Simulation summary

- amorphous phase of InGaZnO₄ (270 K/ps quench), O atom (bonded to 3 In and 1 Zn; 3.94 Å from the defect) at interstitial H (charge -1; as H on metal; nearest metals Ga at 1.6 Å, Zn at 2.3 Å, Zn at 2.5 Å, In at 3.1 Å and Ga at 3.1 Å): LAK on r2SCAN geometries (remark: such values missed their lab check; a learned potential made the glass; usually not the lowest form at this charge) ¹⁷O C_Q -2.01 MHz